compound & system & functional & remark & IR intensity per cell from the dynamic dipole normal to the surface [km/mol] \\
\hline
β-Si3N4(0001) functionalized with NH2 at 6.0/nm² and NH at 6.0/nm² & band of the wag of NH2 bonded to Si (mixed with the bend of NH bonded to two Si; one mode per cell) at the reacting site after the step Ru(dmbd)(CO)3 → Ru(dmbd)(CO)2* + CO (dmbd = 2,3-dimethylbutadiene), 1.5 nm² cell & PBEsol & not checked against measurements; the product may have lower forms; less sure, as it couples to atoms that were held & 2.4 \\
hydroxylated (101) face of α-cristobalite SiO2 with 4.9 OH nm⁻² present as single silanols & band of the bend of OH bonded to Si (the higher in wavenumber of 2 such; one mode per cell) at the reacting site after the step O-HfBr3* + NH3 → O-HfBr2(NH2)* + HBr (earlier: HfBr4 binds at O-H and loses Br as HBr), 1.6 nm² cell & rev-vdW-DF2 & not checked against measurements; the product may have lower forms & 15 \\
Si(110) with adsorbed H covering the rest of the surface & band of the Si-H stretch of SiH bonded to Ge and two Si (one mode per cell) at the reacting site after the step Br* + H* → HBr(g) (at two bonded surface atoms (Ge-Br and Ge-H)), 1.3 nm² cell & rev-vdW-DF2 & not checked against measurements; the product may have lower forms & 5.8 \\
otherwise H-covered Ge(110) & band of the wag of BH2 bonded to two Ge (one mode per cell) at the reacting site after the step B2H6(g) → BH3* + BH3(g) (at two bonded surface atoms (bare Ge and bare Ge)), 1.4 nm² cell & PBEsol & not checked against measurements; the product may have lower forms & 0.0 \\
hydroxylated m-ZrO2(-111) with 4.5 bridging OH/nm² & band of the O-H stretch of OH bonded to Hf and Zr (one mode per cell) at the reacting site after the step O-HfCl3* + H2O → O-HfCl2(OH)* + HCl (earlier: HfCl4 binds at O-H and loses Cl as HCl), 1.3 nm² cell & rev-vdW-DF2 & not checked against measurements; the product may have lower forms & 1.7 \\
AlN(10-10), with one NH2 on each top Al and one H on each top N & band of the torsion of NH2 bonded to Al (mixed with the wag of NH2 bonded to Al; rock of NH2 bonded to Al; one mode per cell) at the reacting site before the step N-H* + MoO2Cl2 → N-MoO2Cl* + HCl, 0.9 nm² cell & r2SCAN+rVV10 & not checked against measurements; less sure, as it couples to atoms that were held & 16 \\
a-InGaZnO4 (6.9 OH/nm²) & band of the O-H stretch of weakly hydrogen-bonded OH bonded to Ga and In (one mode per cell) at the reacting site after the step O-SiH2(NEt2)* + H2O → O-SiH2(OH)* + HNEt2 (earlier: SiH2(NEt2)2 binds at O-H and loses NEt2 as HNEt2), 1.2 nm² cell & rev-vdW-DF2 & not checked against measurements; one small patch, and a learned potential made the glass; the product may have lower forms & 35 \\
bare Mo(110) & band of the C-C stretch of CH3 bonded to C (mixed with the rock of CH2 bonded to C and Ru; the higher in wavenumber of 2 such; one mode per cell) at the reacting site after the step Ru(dmbd)(CO)3 → Ru(dmbd)(CO)2* + CO* (dmbd = 2,3-dimethylbutadiene), 1.1 nm² cell & PBEsol & not checked against measurements; the product may have lower forms & 0.0 \\